Calculated properties

A neutral Sn interstitial in Sc6Sn2N in Fm-3m (36-atom cell, from the pure elements) was studied in r2SCAN meta-GGA, where its defect formation energy equals 2.59 eV.
A neutral Pd vacancy in MnPt4PdAs in P4/mmm (28-atom cell, from the pure elements) was studied in PET-OMat-S (machine-learned potential), where its defect formation energy equals 1.44 eV.